First-principles data

TASK predicts that O-deficient site (V_O) with added N close to the a-HfO2/a-In2O3 interface (5.4 Å into the amorphous HfO2 from interface 1) (remark: one site in one model; includes a wider rearrangement of the stack; the same calculation in HSE06 missed its lab check) has an ε(+3/+1) − E_VBM, a-In2O3 of 1.01 eV and an ε(+1/-1) − E_VBM, a-In2O3 of 1.17 eV.